Q: What does r2SCAN+rVV10 give for a neutral P atom on Si's site in H-covered Si(111) (1.15 nm² cell)?
A: The mean P–host bond length with P in the top atomic layer is 2.33 Å, the mean P–host bond length with P one atomic layer below the topmost layer is 2.32 Å, the mean P–host bond length with P two atomic layers below the topmost layer is 2.33 Å, the mean length of the P atom's bonds to the host (in the fourth atomic layer) is 2.34 Å, the mean length of the P atom's bonds to the host (in the eighth atomic layer) is 2.34 Å and the mean length of the P atom's bonds to the host (in the top atomic layer, without that site's H) is 2.31 Å.